DFT results

## B at a subsurface interstitial site of the Si/Ti-terminated TiSi(210) surface, axes b < c < a, 1.0 B atoms/nm², most stable site up to 2.15 Å deep
RPBE on rescaled rev-vdW-DF2 geometries results
remark: the same calculation in rev-vdW-DF2 missed its lab check on pure metals; run without spin, though it may be magnetic; a host atom moved far off its site
B absorption energy E_abs referenced to gas-phase BH3 − 3/2 H2 (negative values are exothermic): -0.75 eV
energy relative to adsorbed B: -1.47 eV

## the reaction H2* → 2 H* on Si-terminated C54-TiSi2(111) precovered with 17.6 H per nm², 1.36 nm² cell
optB88-vdW//rev-vdW-DF2 results
remark: the same calculation in rev-vdW-DF2 missed its lab check on clean surfaces' barriers; the layer has a lower arrangement that the search missed; the barrier may be too high, as the path starts above the reactants' lowest state; the surface itself rearranges; the layer rearranges into a higher form than its reference, and a lower one may exist; the search may have missed a lower arrangement of the layer; may include a further rebuilding of the surface; DFT didn't follow the whole path; it binds differently on the clean surface
change in apparent activation energy relative to the clean surface, both measured from the gas phase: 0.29 eV

## amorphous gallium zinc oxide with an atomic Ga:Zn ratio of 2:1, O atom (neighbours Ga at 1.80 Å (which has 4 O), Zn at 1.92 Å (4 O), Zn at 1.93 Å (5 O)), sample 2, generated by quenching, no defect introduced, smeared by 1 eV, energy axis anchored to the peak position measured for ZnO
r2SCAN with half a core hole results
remark: not checked against measurements; a learned potential made the glass
cross section at the 1st of 2 maxima in the O K-edge NEXAFS spectrum: 1.20 Mb
O K-edge XAS intensity at the top of peak 2 of 2 (as a cross section): 0.41 Mb

## InAl3As4 (P-43m), B on As's site, an ordered alloy
r2SCAN with HSE06 band edges results
highest stable charge state: 0.00 e
lower end of the stable charge-state range: -2 e